Formula; Symmetry; Case; experiment; Method; Remark; Result
monoclinic Ti3GeO7; No. 11; -; -; hybrid DFT (HSE06); -; "calculated lowest direct bandgap 3.25 eV; calculated band-gap energy (incl. SOC) 3.01 eV"
rhombohedral ZnAlAsSe; No. 160; -; -; r2SCANh; -; formation enthalpy -0.78 eV atom⁻¹
Nb3Ni2Si; Fd-3m; -; -; DFT (PBEsol); -; volume per atom 14.2 Å³ per atom
monoclinic UBr3F; No. 12; -; -; r2SCAN+D4; -; formation enthalpy -2.18 eV atom⁻¹
Cs2In2Sb3; P21/c; interstitial N; -; r2SCAN+rVV10, against HSE06's band edges; -; "EC − ED 1.30 eV; acceptor ionization energy ΔEA from the valence band edge 0.64 eV"
orthorhombic InGa2N3; No. 36; -; -; r2SCAN, without spin-orbit coupling, over all directions; -; electron effective mass m* 0.14 m₀
monoclinic AgCuTiTe3; No. 12; -; -; hybrid DFT (HSE06); -; magnetic moment 0.00 μ_B/atom
Cr2F5; C2/c; -; -; r2SCAN+rVV10; -; magnetic moment 0.00 μ_B/atom
monoclinic LiGe3SbTe5; No. 8; no spin; -; r2SCAN+rVV10; -; "theoretical density 5.93 g cm⁻³; atomisation energy per atom 3.11 eV atom⁻¹; DOS at EF 0.01 per eV per atom"
trigonal Pd2InSe3; No. 164; -; -; r2SCAN+rVV10; -; magnetic moment 0.00 μ_B/atom
ordered inverse spinel zinc orthostannate; No. 91; -; -; r2SCAN, quasi-harmonic to first order; -; "r²SCAN orientation-averaged coefficient of linear thermal expansion at 300 K 7.3 ×10⁻⁶ K⁻¹; average linear thermal expansion coefficient from 300 to 1000 K calculated with r2SCAN 8.7 ×10⁻⁶ K⁻¹; r2SCAN Grüneisen parameter γ at 300 K 1.25; r2SCAN thermal pressure coefficient at 300 K 3.49 MPa/K"
rhombohedral Ge4TeSe3; No. 160; -; -; hybrid DFT (HSE06); -; calculated band gap 0.37 eV
hexagonal La9Al5S21; No. 173; -; -; hybrid DFT (HSE06); -; formation enthalpy -2.04 eV atom⁻¹
alpha-germanium telluride; -; no spin; GeTe (R3m): density 6.14 g/cm³, cohesive energy 589 kJ/mol (heats of formation); r2SCAN+rVV10; -; "theoretical density 6.12 g cm⁻³; atomisation energy per atom 3.33 eV atom⁻¹"
rock salt hafnium carbide(100); -; -; -; RPBE; on (100), O next to Hf, H to C and Hf; "RPBE activation energy for H2O* dissociation 0.35 eV; RPBE transition-state energy for H2O dissociation -0.021 eV"
trigonal PrIrCl; No. 164; -; -; r2SCAN+rVV10; -; volume per atom 26.3 Å³ per atom